DFT results

According to HSE06@PBE, the Cd3Se2S (010) surface [Cmc21] (11.0 Å slab) has a valence band maximum below the vacuum level of 6.35 eV.
According to HSE06+D3(BJ), the (11-20) face of LaY3O6 (lanthanum yttrium oxide) [P3m1] (3.7 Å slab) has a valence band maximum below the vacuum level of 5.32 eV.
According to PBE, the (110) face of KAg3Se2 (potassium silver selenide) [C2/m] (4.2 Å slab) has a valence band maximum below the vacuum level of 4.75 eV.
At the HSE06@PBE level, a (11-20) film of CsBiF6 (about 8 Å thick, with Cl for the outermost F) shows a valence band maximum below the vacuum level of 9.56 eV.
At the rev-vdW-DF2 level, a nanosheet of MnP2SnS6 [C2] (number of layers: 2) shows a valence band maximum below the vacuum level of 5.61 eV.
At the HSE06 level, the β-platinum diiodide (010) surface [P21/c] (8.5 Å slab) (remark: doubtful: the step to a band edge, which was taken from another method's bands, may not hold here) shows a valence band maximum below the vacuum level of 5.77 eV.
At the PBEsol level, the Al2B3N5 (100) surface [C2] (12.5 Å slab) shows a valence band maximum below the vacuum level of 5.67 eV.
At the PBEsol level, the (001) surface of HfSe2 [P21/c] (6.6 Å film) shows a valence band maximum below the vacuum level of 6.16 eV.